Simulation summary

Formula & Functional & Remark & Result \\
\hline
H_i defect in amorphous In-Zn oxide, cation ratio In:Zn = 1:3 & HISS & a learned potential made the glass; not checked against measurements; in r2SCAN it would probably ionise first at some sites; a larger cell would probably lower r2SCAN's barrier at some sites & std. dev. of the lowest single-hop energy barrier over sites, H migration among metal sites, charge state -1 0.43 eV \\
H interstitial in amorphous In-Ga-Zn-O (In:Ga:Zn = 3:1:2) & HSE06 (relaxed in HSE06) & a learned potential made the glass; not checked against measurements; only 8 of 28 sites gave a value; in r2SCAN it would probably ionise first at some sites; a larger cell would probably lower r2SCAN's barrier at most sites & inter-site standard deviation of the lowest single-step barrier, metal-bound H to hydroxyl, charge -1 0.46 eV \\